Task: estimate the rev-vdW-DF2 result for the reaction TiCl3* → TiCl2* + Cl* on N/Ti-terminated TiN(100).
Answer: breaking Ti-Cl bond distance at the TS 3.52 Å, magnitude of the imaginary frequency at the transition state in the rigid-slab approximation 55 1/cm, net adsorbate charge at the transition state from Bader analysis -0.71 e and zero-point energy correction to the forward activation energy -0.01 eV